optB86b-vdW predicts that the neutral point defect Vac_Ge (next to 1 Ge and 3 Sn) in SnGe2 in #156 (24-atom supercell) has a density of electronic states g(E) within roughly 0.4 eV on either side of the Fermi level of 0.265 states/eV per atom.